Sc2S3 (R-3), neutral scandium-site vacancy (site 3 of 3), periodic cell with 30 atoms / r²SCAN (remark: doubtful: the moment doesn't fit the electron count, so bands are partly filled on this k-mesh) / cell spin magnetic moment: 2.751 μB / maximum site-projected spin moment: 0.385 μB
GaInP2 (R-3m), neutral phosphorus-site vacancy (next to 1 P), supercell size: 32 atoms, reference: pure elements / HSE06 / formation energy E_f: 1.69 eV
W2TaZrC4 (P2_1/m), (100) face, slab thickness = 11.9 Å / r²SCAN / work function: 4.81 eV
Pt3IrSb8 (R-3), (0001) face, slab thickness = 3.7 Å / HSE06 / DOS within ~0.2 eV of EF: 0.313 states/eV per atom